First-principles data

When Tl_Al (site 3 of 5) in ordered LaGa0.5Al3.5 (space group P-4m2) (with 2.86% thallium) is calculated with DFT-PBEsol, the electronic density of states near the Fermi level (within about 0.4 eV) is 0.479 states/eV per atom. When Nb_Zr (12-fold site) in Zr6SiSb2 (space group P31m) (1/18 substitution) is calculated with DFT-r2SCAN, the electronic density of states near the Fermi level (within about 0.4 eV) is 0.669 states/eV per atom.